With PET-OMat-S (machine-learned potential), we obtain for Ta2AsP (Imm2) a Voigt–Reuss–Hill shear modulus of 105.6 GPa, a Hill Young's modulus E_H of 267.4 GPa and a highest Γ-point phonon frequency of the simulation cell of 377.4 cm⁻¹.
With r2SCAN, we obtain for Ti3AlC (Pm-3m) a density of states N(E) averaged over approximately E_F ± 0.4 eV of 0.606 states/eV per atom.
Calculations on ordered EuS0.5Te0.5 (P4/mmm, No. 123) with PBEsol yield an average volume per atom of 28.2 Å³ per atom.
With r2SCAN+D3(BJ), we obtain for a sheet of SnSSe (two layers, turned 180°, Se over Se) (remark: doubtful) an electron affinity of 5.56 eV.
With r2SCAN, we obtain for LiB (P63/mmc, No. 194) a calculated bandgap of 0.00 eV.
With revPBE, we obtain for a sheet of WS2 (bilayer, one layer rotated by 180°, S directly above S) an ionization energy of 5.40 eV.
Calculations on Co2Ni2SiGe3 (P1, No. 1) (2:2 superlattice) with PBE yield an average distance d_avg from Co to the 10 nearest atoms of 2.544 Å.
With RPBE+D3, we obtain for a sheet of InSbSe2Te (two layers, parallel, Te over a deeper Se) (remark: doubtful) an ionization energy of 5.56 eV.